When gaseous MoMe(CO)2 (name: dicarbonyl(methyl)molybdenum) is calculated with G0W0@ωB97X-D3(BJ)//ωB97X-D3(BJ) (remark: not checked against measurements), the binding energy of occupied level 13, counted from the highest, with levels of like energy grouped is 21.6 eV and the binding energy of occupied level 14, counted from the highest, with levels of like energy grouped is 33.4 eV.
When CuI (No. 216) is calculated with r²SCAN, the cell parameter a is 6.013 angstrom.
We ran r²SCAN ΔSCF on r²SCAN+rVV10 geometries on an N atom (bonded to 2 C and Ta, and to Si of the surface; N-C 1.49 to 1.50 Å, N-Ta 2.38 Å, N-surface Si 1.85 Å) of intact adsorbed Ta(NMe2)5 on bare β-Si3N4(0001) (coverage 0.67 per nm²) (remark: its lab check passed, but had no case like this; the surface is metastable, as it has a lower form; at best metastable, as a reacted form is lower) and found that its N 1s binding energy (referenced to the vacuum level of the adsorbate-free surface, calibrated to one measured line) is 404.89 eV, its N 1s chemical shift referenced to the substrate's own N 1s line is 2.26 eV, its N 1s initial-state shift vs. the substrate line is 2.31 eV and its final-state (screening) contribution to the N 1s binding energy shift from the substrate line is -0.05 eV.
We ran r²SCAN+rVV10 on r²SCAN geometries on (0001) cleavage through a layer of substitutional Se on Ru sites in Ru (No. 194) (3.95 Se per nm² or 1 per 4 primitive cells of the plane, neutral cell, cut between atomic planes 2.13 Å apart) (remark: not checked against measurements) and found that its relaxed cleavage energy (sum over both faces) is 4.64 J/m2.
We ran B3LYP-D4/C-PCM on TS2 for Si–N bond cleavage in Si(NH2)2(OH)–NHSiH3 (silicon nitride cluster model) by HF2⁻ in water (2 further explicit waters, etchant at 1 mol/L, associative path; at this point: Si-F forms) and found that its length of the Si–N bond to the leaving group is 1.761 angstrom, its abs(ν_imag) is 123 cm⁻¹, its length of the partially formed Si-F bond is 2.308 angstrom and its angle between the forming bond and the leaving-group bond is 172 deg.
We ran HSE on the In_Hf defect in HfO2 (No. 29) (charge -2, spin 1/2, about C1 symmetry, nucleus: In with 5 O at 2.15 to 2.41 Å, part of the defect and with the most spin) (remark: this charge is never the stable one; the electron may be partly the host's own) and found that its ¹¹⁵In nuclear quadrupole coupling constant is -110 MHz, its quadrupolar asymmetry parameter ηQ is 0.33, its atomic spin population (Voronoi partitioning) is 0.430 electrons, its l = 0 projected spin population in the atom's PAW sphere is 0.420 electrons, its l = 1 component of the spin population in the atom's PAW sphere is 0.026 electrons and its d-orbital spin population in the atom's PAW sphere is 0.003 electrons.
We ran r²SCAN on an In atom (with a share of the trapped electrons; neighbours O at 2.07, 2.12 and 2.17 Å; nearest metal In at 2.77 Å; 1.47 Å from the defect) at an O vacancy with one H 2.6 Å away (charge -1; as H on metal; the missing O was bonded to 3 In; the metals nearest to the vacant site are In at 1.5 Å, In at 2.0 Å, In at 2.3 Å, Ga at 3.1 Å and Zn at 3.2 Å) in amorphous phase of In-Ga-Zn-O with 2:3:1 cation stoichiometry (remark: such values missed their lab check, which had only other elements; a learned potential made the glass; metals trap two of the electrons, and in HSE06 such forms are almost never as stable as charge +1) and found that its ¹¹⁵In NMR quadrupolar coupling parameter C_Q is -216 MHz and its ηQ is 0.29.
When an In atom (neighbours O at 2.02, 2.09, 2.24 and 2.28 Å; nearest metal Zn at 3.17 Å; 1.91 Å from the defect) at an O vacancy with one H 2.3 Å away (charge 0; as H on metal; the missing O was bonded to 3 In and 1 Zn; the metals nearest to the vacant site are In at 1.9 Å, In at 2.0 Å, In at 2.7 Å, Zn at 2.7 Å and In at 3.4 Å) in amorphous phase of In-Ga-Zn-O with 5:1:3 cation stoichiometry is calculated with r²SCAN (remark: not checked against measurements; a learned potential made the glass; the structure isn't a minimum in HSE06; this method's Ga and In couplings were 30 to 70% too small in two measured radicals; the isotropic part lacks core polarization; this form is never the stable one in HSE06), the isotropic hyperfine parameter a for In-115 is 1242 MHz, the principal value of A(¹¹⁵In) with the smallest magnitude is 1180 MHz, the ¹¹⁵In hyperfine coupling tensor principal component (intermediate in magnitude) is 1188 MHz and the A_max(¹¹⁵In) (hyperfine principal value of largest magnitude) is 1359 MHz.